Calculated properties

crystal, space group, system, theory, result
Ca3Al2P4, C2/c, -, "AMSET without the carriers' screening of phonons (r2SCAN's bands fitted to HSE06's, with spin-orbit coupling)", AMSET electron drift mobility at T = 600 K 10 cm²/Vs; AMSET power factor at 600 K and optimal electron doping 6.5 μW/(cm K²); Seebeck coefficient calculated with AMSET at 600 K and an electron concentration of 10¹⁹ cm⁻³ -371 μV/K; maximum figure of merit zT under electron doping at 600 K using an assumed lattice thermal conductivity 0.26; second-best-axis μn at 600 K computed with AMSET 8 cm²/Vs; Fröhlich scattering rate for electrons in the pristine material at 600 K 207.1 per ps
ZnIn2SnP4, I-42m, -, "AMSET without the carriers' screening of phonons (r2SCAN's bands fitted to HSE06's, with spin-orbit coupling)", AMSET electron drift mobility at T = 600 K 653 cm²/Vs; AMSET power factor at 600 K and optimal electron doping 9.3 μW/(cm K²); Seebeck coefficient calculated with AMSET at 600 K and an electron concentration of 10¹⁹ cm⁻³ -134 μV/K; maximum figure of merit zT under electron doping at 600 K using an assumed lattice thermal conductivity 0.42; second-best-axis μn at 600 K computed with AMSET 651 cm²/Vs; Fröhlich scattering rate for electrons in the pristine material at 600 K 20.8 per ps
NbCoSn half-Heusler, -, -, "AMSET without the carriers' screening of phonons (r2SCAN's bands fitted to HSE06's, with spin-orbit coupling)", AMSET electron drift mobility at T = 600 K 30 cm²/Vs; AMSET power factor at 600 K and optimal electron doping 56.9 μW/(cm K²); Seebeck coefficient calculated with AMSET at 600 K and an electron concentration of 10¹⁹ cm⁻³ -474 μV/K; maximum figure of merit zT under electron doping at 600 K using an assumed lattice thermal conductivity 1.33; second-best-axis μn at 600 K computed with AMSET 30 cm²/Vs; Fröhlich scattering rate for electrons in the pristine material at 600 K 52.2 per ps
CsLa2CuSe4, Cmcm, -, "AMSET without the carriers' screening of phonons (r2SCAN's bands fitted to HSE06's, with spin-orbit coupling)", AMSET electron drift mobility at T = 600 K 7 cm²/Vs; AMSET power factor at 600 K and optimal electron doping 3.1 μW/(cm K²); Seebeck coefficient calculated with AMSET at 600 K and an electron concentration of 10¹⁹ cm⁻³ -352 μV/K; maximum figure of merit zT under electron doping at 600 K using an assumed lattice thermal conductivity 0.16; second-best-axis μn at 600 K computed with AMSET 5 cm²/Vs; Fröhlich scattering rate for electrons in the pristine material at 600 K 355.2 per ps
Na3Sb, P63/mmc, -, "AMSET without the carriers' screening of phonons (r2SCAN's bands fitted to HSE06's, with spin-orbit coupling)", AMSET electron drift mobility at T = 600 K 114 cm²/Vs; AMSET power factor at 600 K and optimal electron doping 3.2 μW/(cm K²); Seebeck coefficient calculated with AMSET at 600 K and an electron concentration of 10¹⁹ cm⁻³ -147 μV/K; maximum figure of merit zT under electron doping at 600 K using an assumed lattice thermal conductivity 0.16; second-best-axis μn at 600 K computed with AMSET 108 cm²/Vs; Fröhlich scattering rate for electrons in the pristine material at 600 K 108.1 per ps
PbCuAsO4, P-1, -, "AMSET without the carriers' screening of phonons (r2SCAN's bands fitted to HSE06's, with spin-orbit coupling)", AMSET electron drift mobility at T = 600 K 4 cm²/Vs; AMSET power factor at 600 K and optimal electron doping 2.1 μW/(cm K²); Seebeck coefficient calculated with AMSET at 600 K and an electron concentration of 10¹⁹ cm⁻³ -364 μV/K; maximum figure of merit zT under electron doping at 600 K using an assumed lattice thermal conductivity 0.10; second-best-axis μn at 600 K computed with AMSET 4 cm²/Vs; Fröhlich scattering rate for electrons in the pristine material at 600 K 524.6 per ps
Mg2HgTe3, Imm2, "temperature: 600, bands: hse06, carriers: electrons, doping: 19", "AMSET without the carriers' screening of phonons (r2SCAN's bands fitted to HSE06's, with spin-orbit coupling)", "AMSET electron drift mobility at T = 600 K 80 cm²/Vs; second-best-axis μn at 600 K computed with AMSET 73 cm²/Vs; relative contribution of polar optical phonons to electron scattering in the pure crystal at 600 K 97 %; Fröhlich scattering rate for electrons in the pristine material at 600 K 120.0 per ps; μn from AMSET at 600 K and 10¹⁹ electrons/cm³ 65 cm²/Vs; electron conductivity σn at 600 K (10¹⁹ electrons/cm³, AMSET) 104 S/cm"
hexagonal Y2O2S, -, -, "AMSET without the carriers' screening of phonons (r2SCAN's bands fitted to HSE06's, with spin-orbit coupling)", AMSET electron drift mobility at T = 600 K 10 cm²/Vs; AMSET power factor at 600 K and optimal electron doping 4.8 μW/(cm K²); Seebeck coefficient calculated with AMSET at 600 K and an electron concentration of 10¹⁹ cm⁻³ -361 μV/K; maximum figure of merit zT under electron doping at 600 K using an assumed lattice thermal conductivity 0.23; second-best-axis μn at 600 K computed with AMSET 11 cm²/Vs; Fröhlich scattering rate for electrons in the pristine material at 600 K 245.1 per ps